Crystal & Symmetry & Method & Remark & Result \\
\hline
O1 Zn1 & P6_3mc & r²SCAN & signs depend on the cell's orientation & electronic term of the EO tensor element r33 4.83 pm/V; electronic term of the EO tensor element r13 -2.14 pm/V; electronic term of the EO tensor element r51 -2.13 pm/V \\
Al2 Se3 & Cc & r²SCAN & signs depend on the cell's orientation & electronic term of the EO tensor element r33 1.19 pm/V; electronic term of the EO tensor element r13 -0.77 pm/V; electronic term of the EO tensor element r51 -0.75 pm/V; electronic term of the EO tensor element r42 -0.52 pm/V; electronic term of the EO tensor element r23 -0.53 pm/V; electronic term of the EO tensor element r53 0.21 pm/V \\
HgAsP & P3m1 & r2SCAN and r2SCAN+rVV10 & signs depend on the cell's orientation & electronic term of the EO tensor element r33 2.41 pm/V; electronic term of the EO tensor element r13 -0.53 pm/V; electronic term of the EO tensor element r22 -0.67 pm/V; electronic term of the EO tensor element r51 -0.75 pm/V \\
Ca1 O1 S1 Zn1 & P6_3mc & r²SCAN & signs depend on the cell's orientation & electronic term of the EO tensor element r33 1.26 pm/V; electronic term of the EO tensor element r13 0.17 pm/V; electronic term of the EO tensor element r51 0.20 pm/V \\
Ag2 Cd1 S1 Se3 Si1 & Cm & r2SCAN and r2SCAN+rVV10 & signs depend on the cell's orientation & electronic term of the EO tensor element r51 1.15 pm/V; electronic term of the EO tensor element r13 1.20 pm/V; electronic term of the EO tensor element r23 -1.30 pm/V; electronic term of the EO tensor element r42 -1.30 pm/V; electronic term of the EO tensor element r11 1.33 pm/V; electronic term of the EO tensor element r31 1.11 pm/V \\
As1 Ca1 Sb1 Sr1 Zn1 & Cmc2_1 & r2SCAN and r2SCAN+rVV10 & signs depend on the cell's orientation & electronic term of the EO tensor element r42 0.38 pm/V; electronic term of the EO tensor element r23 0.37 pm/V; electronic term of the EO tensor element r13 0.05 pm/V; electronic term of the EO tensor element r51 0.05 pm/V; electronic term of the EO tensor element r33 -1.27 pm/V \\
CaMg2BiP & P3m1 & r2SCAN and r2SCAN+rVV10 & signs depend on the cell's orientation & electronic term of the EO tensor element r33 1.93 pm/V; electronic term of the EO tensor element r51 0.90 pm/V; electronic term of the EO tensor element r22 -0.84 pm/V; electronic term of the EO tensor element r13 0.92 pm/V \\
Au2 Ba1 Ge1 S2 Se2 & C2 & r2SCAN and r2SCAN+rVV10 & signs depend on the cell's orientation & electronic term of the EO tensor element r61 1.39 pm/V; electronic term of the EO tensor element r63 -1.72 pm/V; electronic term of the EO tensor element r43 -1.73 pm/V; electronic term of the EO tensor element r32 -1.59 pm/V; electronic term of the EO tensor element r22 1.57 pm/V; electronic term of the EO tensor element r52 -1.41 pm/V \\
Ca2 Ga1 In1 O5 & Cmc2_1 & r²SCAN & signs depend on the cell's orientation & electronic term of the EO tensor element r23 0.65 pm/V; electronic term of the EO tensor element r42 0.66 pm/V; electronic term of the EO tensor element r51 -0.12 pm/V; electronic term of the EO tensor element r13 -0.11 pm/V; electronic term of the EO tensor element r33 -0.20 pm/V \\
Na3Ca3AlP4 & P63mc & r²SCAN & signs depend on the cell's orientation & electronic term of the EO tensor element r33 -1.98 pm/V; electronic term of the EO tensor element r13 1.19 pm/V; electronic term of the EO tensor element r51 1.11 pm/V \\
Ag2 F6 Hf1 & P-62m & r²SCAN & signs depend on the cell's orientation & electronic term of the EO tensor element r11 0.62 pm/V \\
Mg2 O8 Sn3 & P6_3mc & r²SCAN & signs depend on the cell's orientation & electronic term of the EO tensor element r33 0.66 pm/V; electronic term of the EO tensor element r13 0.00 pm/V; electronic term of the EO tensor element r51 0.00 pm/V \\
F2 La2 S1 Se1 & P4mm & r²SCAN & signs depend on the cell's orientation & electronic term of the EO tensor element r13 -0.26 pm/V; electronic term of the EO tensor element r33 0.08 pm/V; electronic term of the EO tensor element r51 -0.33 pm/V \\
Ga1 In1 S2 Se2 Zn1 & C2 & r²SCAN & signs depend on the cell's orientation & electronic term of the EO tensor element r43 -2.68 pm/V; electronic term of the EO tensor element r61 2.78 pm/V; electronic term of the EO tensor element r32 -2.64 pm/V; electronic term of the EO tensor element r12 2.82 pm/V; electronic term of the EO tensor element r63 0.41 pm/V; electronic term of the EO tensor element r52 0.40 pm/V \\
Be1 S5 Zn4 & I-4m2 & r²SCAN & signs depend on the cell's orientation & electronic term of the EO tensor element r51 1.07 pm/V; electronic term of the EO tensor element r13 1.08 pm/V \\
Ba4 Bi2 O1 & I4mm & r2SCAN and r2SCAN+rVV10 & signs depend on the cell's orientation & electronic term of the EO tensor element r33 -2.76 pm/V; electronic term of the EO tensor element r51 1.26 pm/V; electronic term of the EO tensor element r13 1.18 pm/V \\
Hf1 O7 Si2 Sr1 & C2 & r²SCAN & signs depend on the cell's orientation & electronic term of the EO tensor element r41 0.41 pm/V; electronic term of the EO tensor element r43 -0.22 pm/V; electronic term of the EO tensor element r32 -0.24 pm/V; electronic term of the EO tensor element r22 0.50 pm/V; electronic term of the EO tensor element r52 0.41 pm/V; electronic term of the EO tensor element r63 0.40 pm/V \\
Ca3Al3SbSi2O14 & P321 & r²SCAN & signs depend on the cell's orientation & electronic term of the EO tensor element r11 0.43 pm/V; electronic term of the EO tensor element r41 0.00 pm/V \\
γ-CaP2O6 & Cc & r²SCAN & signs depend on the cell's orientation & electronic term of the EO tensor element r23 -0.03 pm/V; electronic term of the EO tensor element r53 0.06 pm/V; electronic term of the EO tensor element r11 0.05 pm/V; electronic term of the EO tensor element r42 -0.03 pm/V; electronic term of the EO tensor element r21 -0.04 pm/V; electronic term of the EO tensor element r51 -0.04 pm/V \\
Cd3BeS4 & P-43m & r²SCAN & signs depend on the cell's orientation & electronic term of the EO tensor element r41 -1.43 pm/V \\
S1 Se3 Zn4 & P-43m & r²SCAN & signs depend on the cell's orientation & electronic term of the EO tensor element r41 1.98 pm/V \\
CaCl2·6H2O & P321 & r2SCAN and r2SCAN+rVV10 & signs depend on the cell's orientation & electronic term of the EO tensor element r41 0.00 pm/V; electronic term of the EO tensor element r11 -0.11 pm/V \\
CaHAsO4·2H2O & Cc & r2SCAN and r2SCAN+rVV10 & signs depend on the cell's orientation & electronic term of the EO tensor element r33 -0.46 pm/V; electronic term of the EO tensor element r13 0.31 pm/V; electronic term of the EO tensor element r51 0.32 pm/V; electronic term of the EO tensor element r42 -0.22 pm/V; electronic term of the EO tensor element r62 0.07 pm/V; electronic term of the EO tensor element r31 -0.04 pm/V \\
Al1 N1 O1 Zn1 & Pmc2_1 & r²SCAN & signs depend on the cell's orientation & electronic term of the EO tensor element r33 0.80 pm/V; electronic term of the EO tensor element r42 -0.29 pm/V; electronic term of the EO tensor element r23 -0.30 pm/V; electronic term of the EO tensor element r13 -0.01 pm/V; electronic term of the EO tensor element r51 -0.01 pm/V \\